First-principles data

| crystal | space group | system | method | mean distance to the nearest neighbour [Å] | distance between the film's outermost nuclei [Å] | shortest distance between two atoms [Å] |
|---|---|---|---|---|---|---|
| (100)-oriented SrMoNiP₂ surface | I4̄m2 | 5.8 Å film | DFT (PBEsol) | 2.450 | 4.471 | 2.195 |